Calculated properties

Calculations on CuK2RbF6 (P21/c) with HSE06 yield a calculated smallest valence-to-conduction band separation at the same k-point of 4.32 eV.
Calculations on the Mössbauer hyperfine parameters of 119Sn in SnInCa2 (P4/mmm) with r²SCAN yield a Sn isomer shift relative to CaSnO3 or SnO2 of 2.03 mm/s, a quadrupole splitting (QS) at the Sn site of 1.71 mm/s, a Sn-site V_zz of -20.6 ×10²¹ V/m² and an asymmetry parameter of the electric field gradient at Sn of 0.00.